zinc-blende GaP in F-43m, Si on Ga's site next to a vacancy of Ga, charge -2, Cs symmetry by PBEsol at r2SCAN's lattice => ⟨d(Si–P)⟩ (defect Si, 4 neighbors, 64-site cell, 1 k-point) 2.292 Å